DFT results

1. iron indium oxide Fe₂InO₄ (P2/c, no. 13), (201̄) surface, top layer O, then Fe, O, O, In, O, Fe and O: r2SCAN vertical relaxation of surface oxygen (negative towards the centre of the slab) -0.28 Å
2. barium nickel germanide BaNi₂Ge (Pmmn, no. 59), (011) surface, top layer Ba, then Ni: r2SCAN vertical relaxation of surface barium (negative towards the centre of the slab) -0.06 Å
3. (010) Sn₂SiS₄ surface (P2₁/c, no. 14), top layer S, then S and S: r2SCAN+rVV10 vertical relaxation of surface sulfur (negative towards the centre of the slab) 0.01 Å
4. (301) FeSbO₂F₂ surface (C2/c, no. 15), top layer FeSbO₂F₂, then FeSbO₂F₂: r2SCAN+U vertical relaxation of surface iron (negative towards the centre of the slab) -0.26 Å, vertical relaxation of surface antimony (negative towards the centre of the slab) -0.39 Å
5. (112̄0) CdIn₄P₄Se surface (R3m, no. 160), top layer CdIn₄P₄Se, then CdIn₄P₄Se: r2SCAN+rVV10 vertical relaxation of surface phosphorus (negative towards the centre of the slab) 0.21 Å, vertical relaxation of surface indium (negative towards the centre of the slab) -0.47 Å, vertical relaxation of surface cadmium (negative towards the centre of the slab) -0.33 Å, vertical relaxation of surface selenium (negative towards the centre of the slab) 0.33 Å
6. BaPtGa₂ intermetallic (Cmcm, no. 63), (001) surface, top layer Ga, then BaPt: r2SCAN vertical relaxation of surface gallium (negative towards the centre of the slab) -0.30 Å
7. (112̄0) SrInAsO surface (P6₃mc, no. 186), top layer SrInAsO, then SrInAsO: r2SCAN vertical relaxation of surface strontium (negative towards the centre of the slab) -0.17 Å, vertical relaxation of surface indium (negative towards the centre of the slab) -0.42 Å, vertical relaxation of surface arsenic (negative towards the centre of the slab) 0.45 Å, vertical relaxation of surface oxygen (negative towards the centre of the slab) -0.55 Å
8. (101) melilite-type Ca₂BeSi₂O₇ surface, top layer O, then Ca, 2 O, Si and BeO: r2SCAN vertical relaxation of surface oxygen (negative towards the centre of the slab) 0.03 Å
9. (103) Y₃Ni₄B₄C₃ surface (I4/mmm, no. 139), top layer a half-occupied layer of Y, then Y and Ni: r2SCAN vertical relaxation of surface yttrium (negative towards the centre of the slab) -0.26 Å
10. Sr2Si5N8 (Pmn21), (100) surface, ending in half a plane of Si2N4 over Sr2Si3N4: r2SCAN vertical relaxation of surface silicon (negative towards the centre of the slab) -0.26 Å
11. gadolinium titanium oxide GdTi₂O₅ (Pbam, no. 55), (100) surface, top layer 2 O, then Gd: r2SCAN+U vertical relaxation of surface oxygen (negative towards the centre of the slab) -0.19 Å
12. lanthanum palladium antimonide LaPd₄Sb (Cmmm, no. 65), (110) surface, top layer a half-occupied layer of PdSb, then Pd: r2SCAN vertical relaxation of surface antimony (negative towards the centre of the slab) 0.04 Å, vertical relaxation of surface palladium (negative towards the centre of the slab) -0.42 Å
13. (211) body-centered cubic rubidium surface, top layer Rb, then Rb: r2SCAN vertical relaxation of surface rubidium (negative towards the centre of the slab) -0.15 Å
14. Tb2Ni2In (Cmmm), (110) surface, ending in half a plane of In over Ni: r2SCAN vertical relaxation of surface indium (negative towards the centre of the slab) -0.08 Å
15. steedeite (NaMn₂H₂Si₃BO₁₁), (011̄) surface, top layer O, then H (out of HO), O, H, O (out of HO) and SiO: r2SCAN+U vertical relaxation of surface oxygen (negative towards the centre of the slab) -0.03 Å
16. lanthanum gold antimonide La₃Au₃Sb₄ (I4̄3d, no. 220), (110) surface, top layer a half-occupied layer of Sb, then LaAu: r2SCAN+rVV10 vertical relaxation of surface antimony (negative towards the centre of the slab) 0.00 Å
17. indium iridium oxide In₈IrO₈ (Fm3̄m, no. 225), (331) surface, top layer O, then a half-occupied layer of In, O, 2 O, a half-occupied layer of In and Ir: r2SCAN vertical relaxation of surface oxygen (negative towards the centre of the slab) 0.06 Å
18. Co₄Ni intermetallic (I4/m, no. 87), (121) surface, top layer Co₄Ni, then Co₄Ni: r2SCAN vertical relaxation of surface cobalt (negative towards the centre of the slab) -0.06 Å, vertical relaxation of surface nickel (negative towards the centre of the slab) -0.01 Å
19. potassium nickel trichloride (KNiCl₃) (P6₃cm, no. 185), (101̄0) surface, top layer Cl, then KNiCl: r2SCAN+U vertical relaxation of surface chlorine (negative towards the centre of the slab) -0.10 Å
20. neodymium rhodium silicide NdRhSi₂ (Cmcm, no. 63), (001) surface, top layer NdRhSi₂, then NdRhSi₂: r2SCAN vertical relaxation of surface neodymium (negative towards the centre of the slab) -0.10 Å, vertical relaxation of surface rhodium (negative towards the centre of the slab) 0.05 Å
21. lanthanum bismuthide (LaBi) (Fm3̄m, no. 225), (111) surface, top layer a half-occupied layer of Bi, then La: r2SCAN+rVV10 vertical relaxation of surface bismuth (negative towards the centre of the slab) -0.16 Å
22. (010) Ca₇NbSi₂N₉ surface (P2₁/m, no. 11), top layer a half-occupied layer of Ca, then Ca, a half-occupied layer of Ca and 2 N: r2SCAN (remark: The ionisation energy lies outside the usual range, so it may be wrong) vertical relaxation of surface calcium (negative towards the centre of the slab) -0.43 Å
23. hafnium disulfide (HfS₂) (P6₃/mmc, no. 194), (0001) surface, top layer S, then Hf: r2SCAN+rVV10 vertical relaxation of surface sulfur (negative towards the centre of the slab) 0.00 Å
24. Nb₅Ga₃ intermetallic (I4/mcm, no. 140), (101) surface, top layer Nb, then Ga: r2SCAN vertical relaxation of surface niobium (negative towards the centre of the slab) -0.41 Å